First-principles data

ωB97X-D3(BJ) gives gaseous ZrCl3(OCH2CF3) (name: trichloro(2,2,2-trifluoroethoxo)zirconium) a zero-point vibrational energy of 1.406 eV.